Simulation summary

[r²SCAN+rVV10] H-covered 4H-SiC(0001) with one adatom bound to each topmost Si, etch step (*C)Si(OH)3 + H2O(g) + H2O(g) → *CH + H2O(g) + Si(OH)4(g) (H2O breaking the last Si-C back bond, with a second H2O as the proton's relay; once the site has reacted with 2 H2O), in-plane cell area of 0.98 nm² (remark: on the hexagonally stacked one of this polytype's two terraces): zero-point energy correction to the co-adsorption energy of the two reactant molecules = 0.20 eV